Relaxed structures from a DFT study of TiF4 adsorbed on Si-terminated C54-TiSi2(111) precovered with 3.7 N(CH3)2 per nm²

They can include metastable forms and reference structures, such as a clean host or a free molecule. Learned potentials proposed many of the starting structures, and made any amorphous part.

A slab (C10F4H30N5Si48Ti25), relaxed in rev-vdW-DF2 with the first 30 atoms held:
122
Lattice="11.8869 0 0 -3.2621 11.4608 0 0 0 25" pbc="T T F"
Si 0.07 2.651 6
Si 6.014 2.651 6
Si 2.945 6.471 6
Si 8.889 6.471 6
Si -0.123 10.292 6
Si 5.82 10.292 6
Si 3.042 1.896 6.934
Si 8.986 1.896 6.934
Si -0.026 5.716 6.934
Si 5.917 5.716 6.934
Si 2.849 9.536 6.934
Si 8.792 9.536 6.934
Ti 5.072 0.384 7.256
Ti 11.016 0.384 7.256
Ti 2.004 4.204 7.256
Ti 7.947 4.204 7.256
Ti -1.065 8.024 7.256
Ti 4.879 8.024 7.256
Ti -0.968 3.448 8.19
Ti 4.975 3.448 8.19
Ti 1.907 7.269 8.19
Ti 7.85 7.269 8.19
Ti -1.162 11.089 8.19
Ti 4.782 11.089 8.19
Si 1.062 1.936 8.512
Si 7.005 1.936 8.512
Si 3.937 5.757 8.512
Si 9.88 5.757 8.512
Si 0.868 9.577 8.512
Si 6.812 9.577 8.512
Si 4.008 1.209 9.44
Si 9.912 1.2 9.441
Si 6.837 5.025 9.432
Si 0.931 5.036 9.457
Si 3.802 8.838 9.461
Si -2.138 8.853 9.462
Si 2.923 3.467 9.744
Si 8.85 3.464 9.746
Si -0.14 7.279 9.729
Si 5.809 7.279 9.727
Si 2.747 11.079 9.717
Si 8.664 11.104 9.701
Si 8.766 6.579 10.519
Si 0.002 2.733 10.593
Si 5.898 2.717 10.568
Si 2.848 6.522 10.57
Si -0.242 10.333 10.562
Si 5.674 10.318 10.6
Ti 2.031 1.184 11.081
Ti 7.938 1.177 11.132
Ti -1.1 5.012 11.102
Ti 4.872 4.999 11.126
Ti 7.739 8.848 11.14
Ti 1.791 8.833 11.172
Ti 10.857 0.301 11.882
Ti 4.967 0.372 11.864
Ti -1.152 8.088 11.941
Ti 4.783 8.052 11.897
Ti 1.891 4.178 12.01
Si 9.95 2.667 12.133
Ti 7.867 4.156 12.095
Si 4.001 2.708 12.211
Si 0.815 6.508 12.162
Si 6.807 6.548 12.233
Si -2.139 10.407 12.208
Si 3.764 10.359 12.255
Si 9.145 6.298 12.843
Si 0.382 2.132 12.915
Si 3.152 6.378 12.942
Si 6.269 2.308 13.082
Si 0.138 10.101 13.099
Si 6.043 10.143 13.215
N -2.047 7.457 14.039
N 1.095 3.286 14.105
H 7.987 8.499 14.119
F 8.249 4.101 14.313
H -0.651 4.461 14.297
H 2.719 1.971 14.455
H -0.198 6.551 14.556
H 2.223 8.96 14.588
H 8.624 1.79 14.687
C 8.885 8.346 14.724
N 0.447 10.06 14.842
N 6.541 2.168 14.932
C 0.141 4.042 14.928
H -2.529 9.322 14.904
C 2.113 2.704 15.002
C -1.057 7.022 15.04
H 4.636 8.409 14.992
N 6.076 9.947 14.954
H 7.653 0.367 15.127
F 4.892 4.503 15.229
H 7.533 11.441 15.212
H 5.244 0.534 15.32
C 7.778 1.449 15.296
H -1.265 11.17 15.347
H 2.768 3.503 15.381
Ti 6.673 4.329 15.364
H 0.674 4.854 15.447
C 1.597 9.367 15.396
H 4.507 2.149 15.519
F 7.102 6.087 15.524
H -0.696 7.911 15.573
C 5.417 1.564 15.672
H -0.325 3.387 15.69
H 8.577 7.899 15.683
C 5.29 8.965 15.682
H -1.511 6.329 15.772
C -0.419 10.665 15.836
C 6.941 10.732 15.815
H 1.628 2.197 15.859
H 1.288 8.524 16.045
H 2.222 10.04 16.014
H 5.939 8.228 16.189
H 7.999 1.631 16.361
H 4.657 9.455 16.45
H 7.635 10.089 16.387
H 0.122 11.412 16.448
H -0.825 9.909 16.537
H 6.352 11.31 16.553
H 5.653 1.553 16.749
F 7.003 3.823 17.048

A slab (C10F4H30N5Si48Ti25), relaxed in rev-vdW-DF2 with the first 30 atoms held:
122
Lattice="11.8869 0 0 -3.2621 11.4608 0 0 0 25" pbc="T T F"
Si 0.07 2.651 6
Si 6.014 2.651 6
Si 2.945 6.471 6
Si 8.889 6.471 6
Si -0.123 10.292 6
Si 5.82 10.292 6
Si 3.042 1.896 6.934
Si 8.986 1.896 6.934
Si -0.026 5.716 6.934
Si 5.917 5.716 6.934
Si 2.849 9.536 6.934
Si 8.792 9.536 6.934
Ti 5.072 0.384 7.256
Ti 11.016 0.384 7.256
Ti 2.004 4.204 7.256
Ti 7.947 4.204 7.256
Ti -1.065 8.024 7.256
Ti 4.879 8.024 7.256
Ti -0.968 3.448 8.19
Ti 4.975 3.448 8.19
Ti 1.907 7.269 8.19
Ti 7.85 7.269 8.19
Ti -1.162 11.089 8.19
Ti 4.782 11.089 8.19
Si 1.062 1.936 8.512
Si 7.005 1.936 8.512
Si 3.937 5.757 8.512
Si 9.88 5.757 8.512
Si 0.868 9.577 8.512
Si 6.812 9.577 8.512
Si 3.979 1.207 9.435
Si 0.924 5.015 9.445
Si -2.15 8.85 9.449
Si 3.789 8.841 9.45
Si 9.914 1.205 9.451
Si 6.856 5.033 9.456
Si 2.927 3.46 9.733
Si -0.132 7.261 9.711
Si 5.788 7.285 9.727
Si 2.732 11.104 9.705
Si 8.662 11.096 9.719
Si 8.864 3.471 9.763
Si -0.032 2.721 10.552
Si 5.925 2.712 10.605
Si 8.794 6.513 10.587
Si 2.828 6.551 10.565
Si -0.249 10.327 10.556
Si 5.7 10.343 10.558
Ti 1.999 1.177 11.107
Ti -1.054 5.003 11.128
Ti 4.846 5.007 11.091
Ti 1.785 8.828 11.128
Ti 7.733 8.81 11.103
Ti 7.955 1.193 11.207
Ti 4.86 0.311 11.852
Ti -1.135 8.052 11.862
Ti 10.968 0.369 11.987
Ti 1.948 4.199 12
Ti 4.788 8.066 11.994
Ti 7.813 4.176 12.078
Si 6.811 6.546 12.116
Si -2.155 10.327 12.138
Si 4.053 2.703 12.198
Si 9.92 2.741 12.211
Si 0.873 6.558 12.214
Si 3.684 10.399 12.192
Si 0.337 2.388 12.901
Si 3.205 6.206 12.912
Si 5.977 10.182 12.943
Si 9.171 6.414 13.001
Si 6.244 2.094 13.138
Si 0.071 10.148 13.179
N 1.194 3.421 14.104
N 3.995 7.334 14.084
N 7.151 10.951 14.108
F 7.486 4.301 14.165
H 8.21 9.096 14.214
H -0.298 4.917 14.272
H 2.338 8.664 14.263
H 2.658 1.912 14.466
H 5.552 5.932 14.468
H 9.393 1.293 14.578
H -1.164 8.186 14.81
C 8.015 9.988 14.825
N 6.151 1.891 14.886
C 0.434 4.399 14.903
C 3.144 8.242 14.876
N 0.019 9.925 14.909
C 10.063 0.566 15.046
C 2.1 2.687 15.009
C 5.004 6.73 14.981
H 7.373 0.194 15.059
H 4.937 3.6 15.074
H -2.904 10.465 15.059
H 4.412 0.187 15.288
H 1.124 5.155 15.315
H 5.727 7.499 15.299
H 3.759 9.07 15.269
H 10.983 1.094 15.352
Ti 8.754 5.153 15.375
H 2.813 3.397 15.453
C -0.602 8.781 15.545
C 6.961 0.997 15.687
C 5.478 2.884 15.707
H -0.091 3.904 15.736
H 2.698 7.701 15.732
H 1.526 2.211 15.827
F 9.358 3.519 15.847
H 7.533 9.673 15.769
C 0.68 10.818 15.837
H 4.521 6.31 15.883
H 9.589 0.155 15.955
F -1.735 6.105 15.992
H 0.148 8.11 16.006
H 7.787 1.535 16.184
H 6.196 3.453 16.326
H -1.302 9.092 16.344
H 4.76 2.394 16.394
F 7.455 5.868 16.375
H 1.463 10.29 16.417
H 6.343 0.532 16.476
H -0.041 11.235 16.568

A slab (C10F4H30N5Si48Ti25), relaxed in rev-vdW-DF2 with the first 30 atoms held:
122
Lattice="11.8869 0 0 -3.2621 11.4608 0 0 0 25" pbc="T T F"
Si 0.07 2.651 6
Si 6.014 2.651 6
Si 2.945 6.471 6
Si 8.889 6.471 6
Si -0.123 10.292 6
Si 5.82 10.292 6
Si 3.042 1.896 6.934
Si 8.986 1.896 6.934
Si -0.026 5.716 6.934
Si 5.917 5.716 6.934
Si 2.849 9.536 6.934
Si 8.792 9.536 6.934
Ti 5.072 0.384 7.256
Ti 11.016 0.384 7.256
Ti 2.004 4.204 7.256
Ti 7.947 4.204 7.256
Ti -1.065 8.024 7.256
Ti 4.879 8.024 7.256
Ti -0.968 3.448 8.19
Ti 4.975 3.448 8.19
Ti 1.907 7.269 8.19
Ti 7.85 7.269 8.19
Ti -1.162 11.089 8.19
Ti 4.782 11.089 8.19
Si 1.062 1.936 8.512
Si 7.005 1.936 8.512
Si 3.937 5.757 8.512
Si 9.88 5.757 8.512
Si 0.868 9.577 8.512
Si 6.812 9.577 8.512
Si 3.99 1.205 9.445
Si 9.901 1.194 9.446
Si 0.925 5.027 9.443
Si 6.868 5.016 9.433
Si -2.148 8.859 9.454
Si 3.793 8.853 9.463
Si 2.923 3.453 9.731
Si 8.876 3.459 9.71
Si -0.146 7.286 9.745
Si 5.787 7.262 9.712
Si 2.742 11.103 9.721
Si 8.659 11.115 9.728
Si -0.052 2.707 10.521
Si 5.921 2.68 10.59
Si 2.846 6.557 10.576
Si 8.823 6.568 10.601
Si -0.222 10.332 10.591
Si 5.687 10.331 10.566
Ti 1.999 1.171 11.116
Ti -1.05 5.006 11.122
Ti 4.877 4.981 11.08
Ti 7.72 8.833 11.101
Ti 7.952 1.176 11.187
Ti 1.783 8.839 11.159
Ti 4.971 0.403 11.878
Ti 7.842 4.159 11.876
Ti 10.943 0.366 12.027
Ti 1.933 4.211 11.984
Ti -1.177 8.04 11.993
Ti 4.785 8.006 11.96
Si 6.853 6.502 12.102
Si -2.133 10.351 12.144
Si 3.985 2.691 12.17
Si 9.906 2.71 12.223
Si 0.915 6.556 12.187
Si 3.66 10.347 12.227
Si 0.34 2.419 12.857
Si 9.232 6.043 12.947
Si 3.282 6.099 12.907
Si 5.956 10.099 12.942
Si 6.228 2.601 13.214
Si 0.021 10.376 13.234
N 9.775 7.401 14.038
H 7.822 8.25 14.028
N 1.177 3.378 14.118
N 4.11 7.164 14.096
F 11.298 0.141 14.205
H 2.451 8.444 14.293
H 2.68 1.9 14.406
H -0.471 4.661 14.377
H 5.666 5.743 14.409
H -0.175 6.723 14.589
C 8.682 8.143 14.701
C 3.257 8.035 14.914
C 2.2 2.723 14.951
N 6.239 2.716 14.953
H 7.798 4.134 14.972
C 0.343 4.231 14.972
C 5.112 6.512 14.964
C -1.057 7.178 15.048
H 9.024 9.144 14.985
N 0.016 10.5 15.002
H 4.723 1.301 15.242
H 2.975 3.458 15.231
H 2.111 10.355 15.245
H -2.009 11.073 15.184
Ti 6.387 11.45 15.209
H 5.822 7.267 15.34
H 3.849 8.867 15.327
H 0.956 5.044 15.396
F 9.732 1.761 15.54
H -0.754 8.152 15.456
F 4.624 11.163 15.499
H 8.356 7.609 15.613
C 7.157 3.58 15.677
C 5.417 1.913 15.833
H -0.098 3.642 15.796
H 4.615 6.035 15.83
H 2.81 7.465 15.752
C 1.187 10.244 15.825
C -1.149 10.812 15.811
H 1.738 2.321 15.87
H -1.422 6.539 15.875
H 7.812 2.993 16.343
H 6.6 4.312 16.294
H 1.157 9.23 16.274
H 6.044 1.239 16.444
F 7.107 10.366 16.434
H 2.331 0.211 16.472
H 4.83 2.553 16.523
H -1.435 9.971 16.474
H 1.23 10.963 16.66

A slab (C10F4H30N5Si48Ti25, net moment 0.2 μB), relaxed in rev-vdW-DF2 with the first 30 atoms held:
122
Lattice="11.8869 0 0 -3.2621 11.4608 0 0 0 25" pbc="T T F"
Si 0.07 2.651 6
Si 6.014 2.651 6
Si 2.945 6.471 6
Si 8.889 6.471 6
Si -0.123 10.292 6
Si 5.82 10.292 6
Si 3.042 1.896 6.934
Si 8.986 1.896 6.934
Si -0.026 5.716 6.934
Si 5.917 5.716 6.934
Si 2.849 9.536 6.934
Si 8.792 9.536 6.934
Ti 5.072 0.384 7.256
Ti 11.016 0.384 7.256
Ti 2.004 4.204 7.256
Ti 7.947 4.204 7.256
Ti -1.065 8.024 7.256
Ti 4.879 8.024 7.256
Ti -0.968 3.448 8.19
Ti 4.975 3.448 8.19
Ti 1.907 7.269 8.19
Ti 7.85 7.269 8.19
Ti -1.162 11.089 8.19
Ti 4.782 11.089 8.19
Si 1.062 1.936 8.512
Si 7.005 1.936 8.512
Si 3.937 5.757 8.512
Si 9.88 5.757 8.512
Si 0.868 9.577 8.512
Si 6.812 9.577 8.512
Si 3.999 1.212 9.449
Si 6.857 5.023 9.445
Si 3.796 8.838 9.445
Si 9.929 1.201 9.453
Si 0.916 5.014 9.452
Si -2.151 8.85 9.455
Si 2.923 3.456 9.74
Si 8.867 3.456 9.722
Si -0.142 7.265 9.703
Si 5.797 7.278 9.739
Si 2.735 11.093 9.71
Si 8.663 11.099 9.737
Si -0.225 10.341 10.535
Si -0.047 2.728 10.577
Si 5.907 2.7 10.588
Si 2.841 6.544 10.564
Si 8.766 6.511 10.574
Si 5.701 10.365 10.565
Ti 1.996 1.176 11.127
Ti 7.939 1.196 11.134
Ti -1.078 5.032 11.148
Ti 4.865 5 11.114
Ti 1.803 8.827 11.092
Ti 7.728 8.804 11.112
Ti 4.986 0.414 11.873
Ti 7.819 4.19 11.9
Ti -1.16 8.028 11.869
Ti 10.911 0.389 12.005
Ti 1.918 4.193 12.005
Ti 4.773 8.023 12
Si 3.996 2.698 12.194
Si 9.879 2.759 12.232
Si 6.843 6.507 12.196
Si 0.879 6.565 12.185
Si -2.257 10.314 12.151
Si 3.736 10.394 12.208
Si 0.322 2.364 12.931
Si 3.196 6.172 12.914
Si 6.056 10.003 12.911
Si 0.057 10.217 12.894
Si 9.121 6.33 13.118
Si 6.267 2.486 13.196
N 1.156 3.454 14.111
N 3.965 7.3 14.098
N 6.905 11.052 14.112
H 2.318 8.642 14.232
H 8.581 0.985 14.323
H -0.449 4.835 14.293
H 8.36 9.531 14.448
H 2.63 1.961 14.486
H 5.477 5.863 14.51
H -0.671 7.474 14.64
C 9.369 0.521 14.927
H 4.749 0.731 14.864
N 6.291 2.164 14.92
C 0.345 4.392 14.906
N 9.34 6.521 14.853
C 3.103 8.214 14.869
C 2.147 2.803 14.997
C 4.94 6.677 15.015
C 7.881 10.361 14.985
H 10.023 1.314 15.33
H 7.918 3.445 15.258
H 2.924 3.533 15.285
H 0.989 5.201 15.292
H 5.673 7.433 15.344
H 3.71 9.042 15.275
H 8.663 11.068 15.306
H 7.523 5.628 15.392
C -1.454 7.306 15.4
C 5.435 1.202 15.586
H 2.627 7.683 15.712
H -1.803 8.299 15.749
C 7.174 2.868 15.829
H -0.119 3.872 15.767
H 5.639 11.448 15.777
H 1.655 2.421 15.91
C 8.358 6.164 15.857
H 4.427 6.269 15.907
H 7.372 9.958 15.882
H 6.034 0.395 16.058
H -0.992 6.792 16.264
H 4.834 1.682 16.383
H 7.959 7.063 16.369
F -0.994 11.283 16.356
H 7.714 2.16 16.487
H 6.616 3.565 16.487
H 8.802 5.512 16.635
F 0.925 9.157 16.917
Ti -0.237 10.3 17.637
F -1.509 9.398 18.493
F 0.621 11.384 18.754

A slab (C10F4H30N5Si48Ti25, net moment 0.2 μB), relaxed in rev-vdW-DF2 with the first 30 atoms held:
122
Lattice="11.8869 0 0 -3.2621 11.4608 0 0 0 27.5" pbc="T T F"
Si 0.07 2.651 6
Si 6.014 2.651 6
Si 2.945 6.471 6
Si 8.889 6.471 6
Si -0.123 10.292 6
Si 5.82 10.292 6
Si 3.042 1.896 6.934
Si 8.986 1.896 6.934
Si -0.026 5.716 6.934
Si 5.917 5.716 6.934
Si 2.849 9.536 6.934
Si 8.792 9.536 6.934
Ti 5.072 0.384 7.256
Ti 11.016 0.384 7.256
Ti 2.004 4.204 7.256
Ti 7.947 4.204 7.256
Ti -1.065 8.024 7.256
Ti 4.879 8.024 7.256
Ti -0.968 3.448 8.19
Ti 4.975 3.448 8.19
Ti 1.907 7.269 8.19
Ti 7.85 7.269 8.19
Ti -1.162 11.089 8.19
Ti 4.782 11.089 8.19
Si 1.062 1.936 8.512
Si 7.005 1.936 8.512
Si 3.937 5.757 8.512
Si 9.88 5.757 8.512
Si 0.868 9.577 8.512
Si 6.812 9.577 8.512
Si 3.978 1.21 9.448
Si 0.921 5.019 9.447
Si 9.92 1.197 9.453
Si 6.859 5.026 9.46
Si -2.14 8.849 9.453
Si 3.79 8.841 9.455
Si 2.919 3.465 9.738
Si 8.868 3.452 9.725
Si -0.14 7.269 9.714
Si 5.786 7.273 9.736
Si 2.73 11.103 9.718
Si 8.661 11.093 9.721
Si -0.043 2.718 10.556
Si 5.903 2.69 10.567
Si 2.835 6.546 10.588
Si 8.788 6.509 10.555
Si -0.236 10.337 10.568
Si 5.69 10.355 10.556
Ti 1.978 1.17 11.117
Ti -1.06 5.004 11.113
Ti 4.866 4.987 11.14
Ti 1.788 8.84 11.125
Ti 7.728 8.809 11.106
Ti 7.942 1.204 11.183
Ti 4.921 0.366 11.885
Ti 7.821 4.198 11.906
Ti -1.145 8.045 11.879
Ti 10.949 0.379 11.988
Ti 1.915 4.216 12.012
Ti 4.772 8.07 11.985
Si -2.17 10.32 12.139
Si 3.957 2.679 12.166
Si 9.885 2.755 12.216
Si 6.758 6.516 12.16
Si 0.886 6.576 12.214
Si 3.711 10.413 12.223
Si 0.31 2.395 12.913
Si 9.076 6.382 12.924
Si 6.024 10.108 12.919
Si 3.24 6.195 12.953
Si 6.206 2.45 13.122
Si 0.068 10.163 13.168
N 1.122 3.465 14.125
N 3.964 7.417 14.098
N 7.069 11.007 14.104
H 2.172 8.568 14.203
H -0.481 4.854 14.289
H 8.315 9.285 14.312
H 9.048 1.194 14.452
H 2.628 2.002 14.487
H 5.742 6.34 14.565
C 3.024 8.285 14.832
N 6.206 2.491 14.893
H 5.243 4.346 14.887
C 0.295 4.396 14.917
H -1.167 8.255 14.907
N 0.015 9.997 14.911
C 7.999 10.165 14.889
C 9.758 0.562 14.998
C 2.089 2.797 15.021
C 5.024 7.014 15.043
H 3.545 9.205 15.15
H -2.989 10.751 15.15
H 4.405 0.281 15.185
H 6.95 0.557 15.243
H 0.933 5.199 15.325
H 10.566 1.205 15.39
H 2.824 3.534 15.387
H 5.572 7.914 15.374
C 5.786 3.694 15.583
C -0.628 8.905 15.615
H 2.646 7.767 15.734
C 6.736 1.487 15.789
H -0.19 3.868 15.759
H 7.512 9.822 15.821
C 0.697 10.932 15.783
H 9.249 0.084 15.854
H 1.568 2.354 15.891
H 4.591 6.521 15.935
H 6.641 4.263 16.005
H 0.11 8.279 16.157
H 7.661 1.831 16.292
H 5.107 3.441 16.421
H -1.352 9.281 16.364
H 1.502 10.442 16.366
H -0.007 11.384 16.511
H 6.003 1.257 16.587
F 9.677 4.608 18.082
F 8.416 7.213 18.089
Ti 9.58 6.167 18.934
F -0.707 6.939 18.899
F 9.057 5.909 20.608
